Formula, Symmetry, System, Theory, Remark, net magnetic moment of the simulation cell (spin only) [μ_B], Largest single-site spin moment (m_max) [μ_B]
Cd2Zn3S2Se3, "Cm, monoclinic", "neutral vacancy on the zinc sublattice (next to 3 S and 1 Se), 30-atom supercell", r²SCAN+D3(BJ)-ATM, "doubtful: the moment doesn't fit the electron count, so bands are partly filled on this k-mesh", 0.875, 0.146
Bi2Fe4O9, "Pbam, orthorhombic", "nitrogen-for-oxygen substitution (site 3 of 4), substitution level 1/18", r²SCAN, not the ground state, 37, 4.072
Zn2SiO4-V, -, "bismuth-for-silicon substitution, substitution level 1/4", BEEF-vdW, -, 0.905, 0.206
HfCoP, "Pnma, orthorhombic", "neutral antisite hafnium on the cobalt sublattice, 24-atom supercell", SOGGA, "doubtful: the moment doesn't fit the electron count, so bands are partly filled on this k-mesh", 0.582, 0.131
karrooite (MgTi2O5), -, "iridium-for-magnesium substitution, substitution level 1/6", GGA-PBEsol, doubtful, 0.207, 0.018
inverse trirutile Cr2WO6, -, "neutral antisite tungsten on the chromium sublattice, 36-atom supercell", LDA+U, not the ground state, 21.95, 2.952
ZrSiO4, "I4_1/amd, tetragonal", "magnesium-for-silicon substitution, substitution level 1/6", mBEEF, -, 1.999, 0.319
In2Ga3Al2Sb7, "Imm2, orthorhombic", "neutral antisite aluminum on the antimony sublattice (site 5 of 7), 28-atom supercell", rev-vdW-DF2, doubtful, 0.268, 0.025
Ca4Sn3GeN8, R-3m, "neutral N vacancy (next to 3 Ca and 3 Sn), 32-atom cell", r²SCAN, doubtful, 0.156, 0.010
ScIn2AlN4, R3m, "Zn substituting for Al, 1 in 4", r²SCAN, -, 1, 0.169
Y6ScAlN8, "R-3m, rhombohedral", "neutral vacancy on the yttrium sublattice (site 3 of 3), 48-atom supercell", GGA-PBEsol, "doubtful: the moment doesn't fit the electron count, so bands are partly filled on this k-mesh", 1.869, 0.254
BaOsCoO6, P312, "neutral Co interstitial, 27-atom cell", r²SCAN, -, 0.000, 0.026
wolframite-type MgWO4, P2/c, "Sc substituting for W, 1 in 4", MGGAC, -, 3.006, 0.711
Na2TiTeO6, R3, "neutral Te vacancy, 40-atom cell", DFT-LDA, -, 6.001, 0.774
InNH5OF4, P-1, "neutral H vacancy (site 2 of 5), 24-atom cell", TASK, -, 0.999, 0.811
RbLi2YCl6, "R-3, rhombohedral", "neutral chlorine self-interstitial, 40-atom supercell", optPBE-vdW, -, 1, 0.385